With r²SCAN, we obtain for BaCaZn₂O₄ (space group P2₁/c, monoclinic) a calculated VBM–CBM gap of 2.7 eV.

With r2SCAN+rVV10, we obtain for Cu2ZrIn (space group Fm-3m) a K0 of 135 GPa.